According to r²SCAN, the (100) face of YRu₂GeSi (I4mm, tetragonal) (8.3 Å thick) has a mean NN distance of 2.496 Å, an extent of the slab's atomic coordinates along the surface normal of 6.489 Å and a smallest interatomic separation of 2.304 Å.
At the HLE17 level, a Si-on-C substitution (SiC) (next to 1 Nb and 5 Ti) in Ti₃Nb₂C₄ (C2/m, monoclinic) (1 of 12 replaced) shows an average DOS within approximately ±0.4 eV of the Fermi level of 0.426 states/eV per atom.
At the r²SCAN level, a (110)-oriented film of Ti₂TaIr (around 9 Å in thickness) shows a calculated Eg of 0.00 eV.
At the r²SCAN level, neutral antisite Ti on the W sublattice (TiW) in TiW₂ (Fd3̄m, cubic) (24 atoms per supercell) shows an average DOS within approximately ±0.4 eV of the Fermi level of 0.555 states/eV per atom.
At the rev-vdW-DF2 level, the (100) surface of Mg2ZnN2 (C2/m) (13.9 Å film) (remark: doubtful: it includes the strain energy of another functional's geometry) shows a specific surface energy of 1.22 J/m^2.
According to GGA-PBEsol, the (110) surface of LaPdIn4 (Cmcm) (4.4 Å film) has a calculated Eg of 0.00 eV.
At the r²SCAN+rVV10 level, the neutral Se vacancy (VSe) in ordered CrS₁.₅Se₀.₅ (P3m1, trigonal) (relative to the pure elements, supercell of 24 atoms) (remark: doubtful: the cells may be in different spin or electronic states, so their differences needn't come from the stated change) shows a formation energy E_f of 1.24 eV.
According to MS-PBEl, the (001) face of DyNiIn₂ (Cmcm, orthorhombic) (3.7 Å thick) has an average DOS within approximately ±0.2 eV of the Fermi level of 1.677 states/eV per atom, a spin polarization P close to the Fermi level of -32.52 % and a largest local spin magnetic moment μ_spin of 4.447 Bohr magnetons.
According to DD-RSH-CAM, SrGaNbO₅ (C2/c, monoclinic) has a strong-absorption onset (α = 10 μm⁻¹) of 6.520 eV, a R(589 nm) of 9.683 %, a n at 589 nm of 1.903, an absorption index k at 589 nm of 0.000, a n at 193 nm of 2.686 and an absorption index k at 193 nm of 0.082.
At the GGA-PBEsol level, a neutral Ta vacancy (site 1 of 3) in Ta3Mo3C4 (P4mm) (40-atom cell) shows an average DOS within approximately ±0.4 eV of the Fermi level of 0.484 states/eV per atom.
At the GGA-PBEsol level, the (10-10) surface of Fe2Si (P-62m) (5.6 Å film) shows an average DOS within approximately ±0.2 eV of the Fermi level of 0.976 states/eV per atom, a spin polarization P close to the Fermi level of -54.48 % and a largest local spin magnetic moment μ_spin of 2.408 Bohr magnetons.
According to HSE, ordered Ga₀.₆₂₅Al₀.₃₇₅Sb (Cm, monoclinic) has a calculated maximum gap around the Fermi energy of 1.050 eV and a calculated HOMO-LUMO gap of 1.050 eV.
According to r²SCAN, NaBaSr₃Ta₃O₁₂ (R3̄m, rhombohedral) has a ΔHf of -3.15 eV per atom.
At the PBEsol+DMFT level, Mn₂CoIrNi₅ (Cm, monoclinic) shows a highest long-lived on-site d-electron moment in the paramagnetic (PM) phase of 3.452 Bohr magnetons and a largest instantaneous d-shell magnetic moment of 3.639 Bohr magnetons.
According to r²SCAN+D3(BJ), a neutral C vacancy in HgC4N2H4Br2 (C2/m) (26-atom cell) (remark: doubtful) has a largest local spin magnetic moment μ_spin of 0.528 Bohr magnetons.
According to PBEsol+SOC, the (110) face of Ca₂Cr₃O₈ (C2/m, monoclinic) (5.1 Å thick) has an average DOS within approximately ±0.2 eV of the Fermi level of 0.369 states/eV per atom, a largest local spin magnetic moment μ_spin of 2.734 Bohr magnetons and a largest absolute orbital contribution to an atom's magnetic moment of 0.031 Bohr magnetons.